First-principles data

| formula | case | theory | remark | result |
|---|---|---|---|---|
| amorphous SiO2 with 4.1 OH per nm² | reaction [C2F3O2]* + Mo(CO)6 → [C2F3O2]Mo(CO)5* + CO at a full inhibitor layer of CF3COOH (bound by CF3COOH + OH* → C2O2F3* + H2O; 3.4 per nm²), 1.45 nm² cell, gas at 10 Pa | transition-state theory on rev-vdW-DF2//r²SCAN+rVV10 | not checked against measurements; an unconfirmed saddle; one patch of a glass that a learned potential made; the slab has a lower form; with estimated vibrations | log10(net TOF / s⁻¹) at 150 °C, without competing reactions -12.7; log10(net TOF / s⁻¹) at 250 °C, without competing reactions -10.2; log10(net TOF / s⁻¹) at 350 °C, without competing reactions -8.5 |
| bare W(110) | reaction MoCl5 → MoCl4* + Cl* at a full inhibitor layer of butanethiol (bound by BuSH → C4H9* + S* + ½ H2; 2.7 per nm²), less one molecule per cell,, 1.48 nm² cell, gas at 10 Pa | transition-state theory on optB88-vdW//r²SCAN+rVV10 | not checked against measurements; an unconfirmed saddle; the product can fall back, so it assumes a further step that takes 1 s; with estimated vibrations | log10(net TOF / s⁻¹) at 250 °C, without competing reactions 1.6; log10(net TOF / s⁻¹) at 400 °C, without competing reactions 1.4; log10(net TOF / s⁻¹) at 550 °C, without competing reactions 1.4 |
| a-Si3N4 slab terminated by NH2 (4.3 nm⁻²) and NH (4.3 nm⁻²) | reaction MoOF4 → MoOF3* + F* at a full inhibitor layer of acetic acid (bound by AcOH + NH2* → C2H3O2* + NH3; 4.3 per nm²), less one molecule per cell,, 1.16 nm² slab cell, gas phase at 10 Pa | transition-state theory on HSE06-D3(BJ)//r²SCAN+rVV10 | not checked against measurements; from a constrained structure, not a true saddle; its edge-sharing tetrahedra may be unusually reactive; one patch of a glass that a learned potential made; other bonds change too; the product can fall back, so it assumes a further step that takes 1 s; the slab has a lower form; the true top may be higher; with estimated vibrations | log10(net TOF / s⁻¹) at 250 °C, without competing reactions 0.7; log10(net TOF / s⁻¹) at 400 °C, without competing reactions -1.9; log10(net TOF / s⁻¹) at 550 °C, without competing reactions -3.8 |
| amorphous Ta2O5 with 4.7 OH per nm² | reaction Ru(acac)2(CO)2 → Ru(acac)(CO)2* + acac* (Ru(acac)2(CO)2 = bis(acetylacetonato)dicarbonylruthenium), 1.27 nm² cell, gas at 10 Pa | transition-state theory on ωB97M-V//r²SCAN+rVV10 | r2SCAN+rVV10 missed its lab check on sticking probabilities; crowded by its periodic images; from a constrained structure, not a true saddle; one patch of a glass that a learned potential made; the product can fall back, so it assumes a further step that takes 1 s; the slab has a lower form; with estimated vibrations | log10(net TOF / s⁻¹) at 150 °C, without competing reactions -15.1; log10(net TOF / s⁻¹) at 250 °C, without competing reactions -12.9; log10(net TOF / s⁻¹) at 350 °C, without competing reactions -13.5; log10(net TOF / s⁻¹) at 450 °C, without competing reactions -14.0 |
| pristine Ru(0001) | reaction CH3O3S* → CH3O2S* + O* at a full inhibitor layer of methanesulfonic acid (bound by MeSO3H → CH3SO3* + ½ H2; 5.7 per nm²), in-plane cell area 1.57 nm² | transition-state theory on rev-vdW-DF2//r²SCAN+rVV10 | r2SCAN+rVV10 missed its lab check on layers' densities and losses; faster ways of decomposing weren't searched; the product can fall back, so it assumes a further step that takes 1 s; the products may lie far above their lowest places; with estimated vibrations | log10(net TOF / s⁻¹) at 150 °C, without competing reactions -14.1; log10(net TOF / s⁻¹) at 250 °C, without competing reactions -11.4; log10(net TOF / s⁻¹) at 350 °C, without competing reactions -9.6; log10(net TOF / s⁻¹) at 450 °C, without competing reactions -8.2 |
| pristine Cu(110) | reaction HfCl4 → HfCl3* + Cl*, 1.08 nm² slab cell, gas phase at 10 Pa | transition-state theory on optB88-vdW//r²SCAN+rVV10 | r2SCAN+rVV10 missed its lab check on sticking probabilities; the product can fall back, so it assumes a further step that takes 1 s; the saddle may be that of another motion | log10(net TOF / s⁻¹) at 150 °C, without competing reactions -3.5; log10(net TOF / s⁻¹) at 250 °C, without competing reactions -2.6; log10(net TOF / s⁻¹) at 350 °C, without competing reactions -2.3; log10(net TOF / s⁻¹) at 450 °C, without competing reactions -3.4 |
| bare TiN(100) | reaction [C2H6N]* + Ru(EtCp)2 → EtCp* + [C2H6N]Ru(EtCp) (Ru(EtCp)2 = bis(ethylcyclopentadienyl)ruthenium) at a full inhibitor layer of bis(dimethylamino)dimethylsilane (bound by SiMe2(NMe2)2 → SiC4H12N* + C2H6N*; 1.1 per nm²), less one molecule per cell,, 1.78 nm² cell, gas at 10 Pa | transition-state theory on optB88-vdW//r²SCAN+rVV10 | not checked against measurements; from a constrained structure, not a true saddle; the separated products may be too high; with estimated vibrations | log10(net TOF / s⁻¹) at 150 °C, without competing reactions -22.9; log10(net TOF / s⁻¹) at 250 °C, without competing reactions -17.9; log10(net TOF / s⁻¹) at 350 °C, without competing reactions -14.5 |
| a-Al2O3 with a surface OH coverage of 7.2 per nm² | reaction HfCp2Cl2 → Hf(C5H5)2Cl* + Cl* (HfCp2Cl2 = dichlorobis(cyclopentadienyl)hafnium), 1.11 nm² slab cell, gas phase at 10 Pa | transition-state theory on optB88-vdW//r²SCAN+rVV10 | r2SCAN+rVV10 missed its lab check on sticking probabilities; one patch of a glass that a learned potential made; the product can fall back, so it assumes a further step that takes 1 s; the product isn't quite the equation's; the slab has a lower form | log10(net TOF / s⁻¹) at 150 °C, without competing reactions 0.6; log10(net TOF / s⁻¹) at 250 °C, without competing reactions -0.7; log10(net TOF / s⁻¹) at 350 °C, without competing reactions -2.9; log10(net TOF / s⁻¹) at 450 °C, without competing reactions -4.5 |
| a-HfO2 with a surface OH coverage of 6.7 per nm² | reaction HfCp2Cl2 → Hf(C5H5)2Cl* + Cl* (HfCp2Cl2 = dichlorobis(cyclopentadienyl)hafnium), 1.19 nm² slab cell, gas phase at 10 Pa | transition-state theory on optB88-vdW//r²SCAN+rVV10 | r2SCAN+rVV10 missed its lab check on sticking probabilities; a lower path may exist; one patch of a glass that a learned potential made; the product can fall back, so it assumes a further step that takes 1 s | log10(net TOF / s⁻¹) at 150 °C, without competing reactions -2.4; log10(net TOF / s⁻¹) at 250 °C, without competing reactions -2.5; log10(net TOF / s⁻¹) at 350 °C, without competing reactions -4.3; log10(net TOF / s⁻¹) at 450 °C, without competing reactions -5.7 |